Simulation summary

TiIr<sub>2</sub>In [No. 139] by BLYP → density of states within about 0.2 eV of the Fermi energy 0.319 states/eV per atom, average Fermi velocity 6.326 10⁵ m/s
hexagonal zirconium monoxide by PBEsol → density of states within about 0.2 eV of the Fermi energy 0.052 states/eV per atom
BaCo<sub>2</sub>Ge<sub>2</sub> [No. 139] by PBEsol+SOC → density of states within about 0.2 eV of the Fermi energy 0.402 states/eV per atom
Y2Pt2Cu [Immm] by r2SCAN (remark: doubtful: the average over energy may be far from the value at the Fermi level itself, and can even change the other way) → density of states within about 0.2 eV of the Fermi energy 0.507 states/eV per atom